Simulation summary

Q: What does RPBE give for a Mn substitutional in Mo (molybdenum) [No. 229] (remark: it's magnetic in only some functionals)?
A: The Mn defect site moment along the supercell's total magnetic moment is 2.81 Bohr magnetons.

Task: estimate the DFT-PBEsol result for Mn substituting for Cu in CuAl$_{2}$ (copper dialuminide) [No. 140] (remark: it's magnetic in only some functionals).
Answer: Mn defect site moment along the supercell's total magnetic moment 1.67 Bohr magnetons

Task: estimate the DFT-PBEsol result for interstitial Mn in CoSi$_{2}$ (cobalt disilicide) [No. 225].
Answer: Mn defect site moment along the supercell's total magnetic moment 1.39 Bohr magnetons

Q: What does DFT-PBEsol give for Mn substituting for Si in MoSi$_{2}$ (moly disilicide) [No. 139]?
A: The Mn defect site moment along the supercell's total magnetic moment is 3.35 Bohr magnetons.